At the PBE level, YScBN3 (Pm) shows a formation enthalpy of -1.00 eV per atom.
According to revTPSS, LaBiAl2O6 (P-3m1) has a formation enthalpy of -2.51 eV per atom.
At the MACE-MPA-0 (machine-learned potential) level, MoPtSe3Te (P3m1) (remark: doubtful: it includes the strain energy of another functional's geometry) shows a formation enthalpy of -0.23 eV per atom.
At the MACE-MPA-0 (machine-learned potential) level, Ta3Zr2C5 (C2/m) shows a formation enthalpy of -0.78 eV per atom.
At the SevenNet-l3i5 (machine-learned potential) level, Hf2AlKS5O (Amm2) shows a formation enthalpy of -1.55 eV per atom.
According to PBEsol, NbZrH4 (R-3m) has a formation enthalpy of -0.49 eV per atom.
At the LDA level, ordered ZrS0.5Se1.5 (P-3m1) (P-3m1 configuration, 12% heteroatomic pairs) (remark: doubtful: it includes the strain energy of another functional's geometry) shows a formation enthalpy of -1.50 eV per atom.
According to PBE, Cu2InAlO4 (P-3m1) (remark: doubtful: it includes the strain energy of another functional's geometry) has a formation enthalpy of -1.46 eV per atom.
According to r2SCAN, In2GeSiO7 (Cm) (remark: doubtful: it includes the strain energy of another functional's geometry) has a formation enthalpy of -2.19 eV per atom.
According to PBEsol, TiTa2MoCo8 (P3m1) has a formation enthalpy of -0.22 eV per atom.
According to r2SCAN, Ni2LaGe2 (I4/mmm) has a formation enthalpy of -0.72 eV per atom.
According to PET-MAD-S 1.6 (machine-learned potential), SnSi4CGe4 (R3m) has a formation enthalpy of 0.34 eV per atom.
At the TPSS level, Ti4TaC2N3 (R3m) (remark: doubtful: it includes the strain energy of another functional's geometry) shows a formation enthalpy of -1.40 eV per atom.
According to r2SCAN, KLiTaNbO6 (R3) has a formation enthalpy of -2.80 eV per atom.
At the r2SCAN level, PtCrSe4 (P2/m) (remark: doubtful: it includes the strain energy of another functional's geometry) shows a formation enthalpy of -0.52 eV per atom.
At the PBE level, GaAl2P2As (Imm2) shows a formation enthalpy of -0.52 eV per atom.
At the LAK level, AlGaNiPd (P4mm) (remark: doubtful: it includes the strain energy of another functional's geometry) shows a formation enthalpy of -0.51 eV per atom.
According to PBE, Mg2CdWTe6 (Pmmn) (remark: doubtful: it includes the strain energy of another functional's geometry) has a formation enthalpy of -0.09 eV per atom.
According to PET-MAD-S 1.6+D3(BJ) (machine-learned potential), Al4In3P5As2 (Cm) has a formation enthalpy of -0.53 eV per atom.
According to PBEsol, AlInSc3N5 (Cm) has a formation enthalpy of -1.39 eV per atom.
According to PBEsol, AlGa4NAs4 (I-4m2) has a formation enthalpy of -0.22 eV per atom.
At the r2SCAN level, ordered In0.2Ga0.8Sb (I-4) shows a formation enthalpy of -0.24 eV per atom.
At the SevenNet-0+D3(BJ) (machine-learned potential) level, Ta3NaO8 (Pmmn) shows a formation enthalpy of -2.77 eV per atom.
At the SevenNet-l3i5 (machine-learned potential) level, Nb3Si (Pm-3m) shows a formation enthalpy of -0.23 eV per atom.
At the PBE level, Cr2PCl (P4mm) (remark: doubtful: it includes the strain energy of another functional's geometry) shows a formation enthalpy of -0.03 eV per atom.
According to AM05, CuBiTe2 (R3m) has a formation enthalpy of 0.13 eV per atom. Experiment gives CuBiTe2 (phase not stated) a formation enthalpy of -61.3 kJ/mol (298 K, EMF).
According to r2SCAN, MnP-type PdGe (remark: doubtful: it includes the strain energy of another functional's geometry) has a formation enthalpy of -0.43 eV per atom.
According to r2SCAN, Ta3Nb3Ge2 (R32) (remark: doubtful: it includes the strain energy of another functional's geometry) has a formation enthalpy of -0.23 eV per atom.
According to r2SCAN, TiGeO4 (Cmmm) has a formation enthalpy of -2.56 eV per atom.
At the PBE level, Li6NBr3 (I4/m) shows a formation enthalpy of -1.13 eV per atom.
According to r2SCAN, Sn2CoCu5 (Pmm2) (remark: doubtful: it includes the strain energy of another functional's geometry) has a formation enthalpy of 0.12 eV per atom.
At the PBE level, Mg5ZnS6 (R3) shows a formation enthalpy of -1.33 eV per atom.